[HSE06 on r²SCAN+rVV10 geometries] a free-standing (011) film of 8 cation layers cut from polar orthorhombic (Pca21) ZrO2, polar axis c, at +1.5% biaxial strain, bare, faces named by its polarization as cut (remark: not checked against measurements; the film left that phase as it relaxed, and what it became depends on the search; the k-mesh can miss a band edge): ionisation energy (polarization's positive face) = 6.99 eV, ionisation energy (polarization's negative face) = 6.98 eV, electron affinity (polarization's positive face) = 1.67 eV, electron affinity (polarization's negative face) = 1.66 eV, calculated band gap (counting any surface states) = 5.31 eV
[one-shot HSE06 on r²SCAN+rVV10 orbitals and geometries] freestanding (011)-oriented HfO₂ thin film 8 cation layers thick, cut from the ferroelectric orthorhombic Pca2_1 phase, polar axis c, with 3 H2O taken up on each face per 37 Å² cell (remark: this method missed its lab check; sensitive to the arrangement of H; the k-mesh can miss a band edge): ionisation energy (from the bulk band edge, polarization's positive face) = 6.18 eV, ionisation energy (from the bulk band edge, polarization's negative face) = 8.69 eV